DFT results

At the r²SCAN+rVV10 level, SrCdInCl5 (C2/c) shows a Cd–Cl nearest-neighbor distance of 2.47 Å, a Sr–Cl nearest-neighbor distance of 2.80 Å and an In–Cl nearest-neighbor distance of 2.87 Å.
At the r2SCAN level, HfMnRh4Zn2 (P4/mmm) shows a Mn–Rh nearest-neighbor distance of 2.62 Å, a Rh–Zn nearest-neighbor distance of 2.62 Å and a Hf–Rh nearest-neighbor distance of 2.68 Å.
At the r2SCAN level, LiZnVO4 (Imma) shows a V–O nearest-neighbor distance of 1.70 Å, a Li–O nearest-neighbor distance of 2.05 Å and a Zn–O nearest-neighbor distance of 2.08 Å.
According to r2SCAN, YTiAs (P4/nmm) has a Ti–As nearest-neighbor distance of 2.71 Å and an Y–As nearest-neighbor distance of 2.93 Å.
At the r²SCAN+rVV10 level, C14H28Eu2N4O24 (P-1) shows a H–O nearest-neighbor distance of 0.97 Å, a H–C nearest-neighbor distance of 1.08 Å, a C–O nearest-neighbor distance of 1.25 Å, a N–C nearest-neighbor distance of 1.32 Å and a Eu–O nearest-neighbor distance of 2.39 Å.
According to r2SCAN, MgAu2 (I4/mmm) has a Mg–Au nearest-neighbor distance of 2.82 Å.
At the r2SCAN level, GeV4Se4S4 (F-43m) shows a Ge–S nearest-neighbor distance of 2.38 Å and a V–Se nearest-neighbor distance of 2.45 Å.
According to r²SCAN+rVV10, Rb5I4Br (I4/mmm) has a Rb–Br nearest-neighbor distance of 3.46 Å and a Rb–I nearest-neighbor distance of 3.58 Å.